DFT results

## In0.5625Ga0.4375P/In0.4375Ga0.5625As0.875P0.125 interface, coherently strained to (001)-oriented GaP0.5Sb0.5
HSE06+SOC results
electron barrier from the first layer into the second layer: -0.376 eV
hole barrier from the first layer into the second layer: -0.380 eV
calculated energy gap of the first layer: 1.63 eV
calculated energy gap of the second layer: 0.876 eV

## La3MgBi5 (space group P63/mcm, No. 193)
r2SCAN+rVV10 results
E_form: -0.9 eV atom⁻¹

## cubic GaP
r2SCAN+rVV10 results
E_form: -0.5 eV atom⁻¹
lab value: formation enthalpy = -100.2 kJ/mol (zincblende, 298 K)

## Ag(110) on top of Ca2SiO4(100)
r2SCAN+rVV10 results
remark: this method failed a lab check: work of separation
interfacial work of separation: 0.880 J/m2